First-principles data

RbTlHg₂Br₆ (P2₁/m, no. 11) | r2SCAN+rVV10 | ΔEf -0.92 eV atom⁻¹
MnCoIrGe (R3̄m, no. 166) | r2SCAN | ΔEf -0.32 eV atom⁻¹
NaLa(CO₃)₂ (Pmc2₁, no. 26) | r2SCAN | ΔEf -2.32 eV atom⁻¹
CrCoNiGa (F4̄3m, no. 216) | PBE | ΔEf -0.11 eV atom⁻¹